Calculated properties

## trimethylsilyl-passivated SiO2 (101) surface (α-cristobalite model) with 2.4 ≡Si-O-SiMe3 and 2.4 OH per nm², etch step (*O)Si(CH3)3 + HF(g) + NH3(g) → *OH + NH3(g) + SiF(CH3)3(g) (HF breaking the last Si-O back bond, with NH3 as the proton's relay), lateral cell area of 1.63 nm²
r2SCAN+rVV10 results
length of the newly formed O-H bond in the product: 0.96 Å

## amorphous InGaZnO4 of low density (4.75 g/cm³), O atom (bonded to 2 In and 2 Zn; 3.58 Å from the defect) at interstitial H (charge -1; as a hydroxyl; nearest metals Ga at 2.5 Å, Zn at 2.7 Å, In at 2.8 Å, In at 3.1 Å and In at 3.1 Å)
LAK on r2SCAN geometries results
remark: such values missed their lab check; a learned potential made the glass; metals trap two of the electrons, and in HSE06 such forms are almost never as stable as charge +1; includes a lasting rearrangement of the glass; the sign means little, as η is near 1
electric quadrupole coupling constant C_Q of the O-17 nucleus: -1.84 MHz

## c-[C(CH(CH3)2)CH(O)CHC(CH2)CHCH]* + O* → c-[C(C(CH3)2)CH(O)CHC(CH2)CHCH]* + OH* on Ru(0001)
r2SCAN+rVV10//rev-vdW-DF2 results
remark: the same calculation in rev-vdW-DF2 missed its lab check
activation energy relative to the separately adsorbed reactants: 1.83 eV

## alpha-alumina, carbon-for-oxygen substitution (CO)
DFT (r2SCAN) results
remark: the spin is unsure
unpaired electron number in the q = +4 state: 0.0
unpaired electron number in the q = 0 state: 2
unpaired electron number in the q = -1 state: 1
unpaired electron number in the q = -2 state: 0.0
local magnetic moment on the C atom in charge state 0, within its PAW sphere: 0.80 μB
local magnetic moment on the C atom in charge state -1, within its PAW sphere: 0.39 μB